DFT results

| Crystal | Symmetry | Case | Functional | Result |
|---|---|---|---|---|
| AlMnB | C2/m | +2.4% equibiaxial strain in (001) | DFT (r2SCAN) | longest Al bond length in the first coordination shell 2.176 Å; εzz (z normal to the (001) plane) -1.881 % |
| SnCd2PbSe4 | C2 | - | DFT (PBEsol) | ΔE vs. Pmmm order -19.81 meV/atom |
| Cu2La2O5 | Pbam | - | DFT (PBEsol) | formation energy -2.2 eV/atom |
| SnSi8C | R3m | -2.4% uniaxial strain parallel to [11-20] | PET-OMat-S (machine-learned potential) | volume per atom 19 Å3/atom |